formula, system, functional, remark, result
BH₂F(ads) → BH₂(ads) + F(ads) on the Mo(111) surface, -, r2SCAN+rVV10//rev-vdW-DF2, the same calculation in rev-vdW-DF2 missed its lab check, activation barrier from the adsorbed reactant 0.10 eV; energy of the transition state relative to the gas-phase reactant -2.15 eV
the reaction SiOH* → OH* + Si* on Ru(10-11), -, rev-vdW-DF2, this method missed its lab check, activation barrier from the adsorbed reactant 1.23 eV
CF₃(ads) → CF₂(ads) + F(ads) on the Rh(111) surface, -, r2SCAN+rVV10//rev-vdW-DF2, the same calculation in rev-vdW-DF2 missed its lab check; the slab's lower magnetic state isn't used, activation barrier from the adsorbed reactant 0.34 eV
reaction SiCH3* → CH3* + Si* on Co/Si-terminated CoSi(100) precovered with 7.7 O per nm², supercell area of 1.17 nm², RPBE//rev-vdW-DF2, the surface itself rearranges; the layer rearranges into a lower form than its reference; the layer has a lower arrangement that the search missed; counts from the reactant's rearranged layer, activation barrier from the adsorbed reactant 1.62 eV; reverse activation barrier from the separately adsorbed products 1.20 eV
"Ir–CH₂CHCH₂ bond cleavage in adsorbed Ir(CH₂CHCH₂), giving Ir* + CH₂CHCH₂*, on Ir(211)", -, optB88-vdW//rev-vdW-DF2, the same calculation in rev-vdW-DF2 missed its lab check, activation barrier from the adsorbed reactant 1.07 eV
elementary step AlCl₂I* → AlClI* + Cl* at the Al/Ni-terminated (110) surface of NiAl, -, optB88-vdW//rev-vdW-DF2, the same calculation in rev-vdW-DF2 missed its lab check; a pose with a barely broken bond is lower, activation barrier from the adsorbed reactant 0.47 eV